In-Zn-O in the amorphous phase (In:Zn at. ratio 1:2), Zn atom (bonded to 4 O; 3.64 Å from the defect) at interstitial H (charge -1; as a hydroxyl; nearest metals Zn at 2.2 Å, Zn at 2.2 Å, Zn at 2.6 Å, In at 2.7 Å and In at 2.9 Å) by LAK on r2SCAN geometries (remark: such values missed their lab check; a learned potential made the glass; it may ionize in a larger cell; metals trap two of the electrons, and in HSE06 such forms are almost never as stable as charge +1) -> ⁶⁷Zn quadrupolar coupling constant C_Q 16.0 MHz
freestanding ZrO₂ membrane with (001) faces and 6 cation layers, derived from the polar oIII polymorph (Pca2_1), P ∥ c, 1×2 supercell of area 53 Å², 2 OH⁻/H⁺ adsorbate pairs on the +/− polar faces, 2 Gd on Zr sites plus 1 V_O, dopants in the first cation layer at the + face by r2SCAN+rVV10 (remark: not checked against measurements; includes a lasting rearrangement of the host) -> average effective coordination number of Gd 5.9, average nearest-neighbor bond length of Gd 2.325 Å, ⟨q_Bader⟩ of Gd 2.15 e, nearest-neighbor Gd–Gd distance 3.70 Å, shortest Gd–V_O distance 2.45 Å, mean bond-vector change far from the dopant atoms 0.02 Å
Sr-Ti co-doped h-BN-like GaN (25% Sr, 25% Ti of cation sites), constrained to be planar, fully relaxed, single Ga₂₄Sr₁₂Ti₁₂N₄₈ SQS by HSE06 on r2SCAN+rVV10 geometries (remark: not checked against measurements) -> valence band offset relative to the wurtzite phase (anion-aligned) 0.11 eV, CBO with respect to the wurtzite phase (anion-aligned, positive if higher than in wurtzite) -0.47 eV
NiCp(NO) adsorbed on Ni-terminated δ-Ni2Si(100) (axes b < a < c) precovered with 22.9 Ni per nm², 1.05 nm² cell by rev-vdW-DF2 (remark: this method missed its lab check on clean surfaces) -> chemisorption or physisorption energy (negative if bound) -3.79 eV
Ni₂Al₃ (space group P-3m1), aluminum-site iridium (Ir_Al), lowest-energy inequivalent site, rich limits bounded by the elemental phases or spontaneous vacancy formation, competing compounds not considered by r2SCAN (remark: not checked against measurements) -> solution energy of Ir under Ni-rich conditions, relative to bulk Ir 0.27 eV, solution energy of Ir under Al-rich conditions, relative to bulk Ir 1.33 eV
CuAl₂ (space group I4/mcm), vacancy-mediated antimony diffusion, Al-site species + V_Al pair, chemical-potential range cut off by elemental precipitation or spontaneous vacancies, stability against other compounds not imposed by PBEsol on r2SCAN geometries (remark: the same calculation in r2SCAN missed its lab check; an upper bound; diffusion in real samples may be far faster) -> activation energy for diffusion including vacancy formation in the copper-rich limit 1.71 eV, activation energy for diffusion including vacancy formation in the aluminum-rich limit 1.98 eV
Zn₂SiO₄ glass, reaction Si-O + HCl → Si-Cl + H-O of one molecule with one Si-O bond, product, typical Si–O bond of 1.63 Å, attacked Si: 4 O, leaving O: 1 Si, 2 Zn at 122°, 129° to the bond by r2SCAN+rVV10 (remark: a learned potential made the glass; other bonds change too; the molecule falls apart with no barrier) -> Si–O distance for the scissile bond (attacked to departing atom) 3.13 Å, distance of the molecule's chlorine atom from the attacked silicon atom 2.06 Å, separation between the incoming molecule's Cl and the transferred H 3.89 Å, r(leaving O···transferred H) 0.98 Å
clean GaN(10-10), P atom (bonded to 3 H, and to Ga of the surface) of intact adsorbed PH3, adsorbed at an areal density of 1.01/nm² by r2SCAN ΔSCF on r2SCAN+rVV10 geometries (remark: its lab check passed, but had no case like this) -> binding energy E_b of the phosphorus 2p3/2 level with respect to the vacuum level of the surface without adsorbates (calibrated to one measured line) 136.84 eV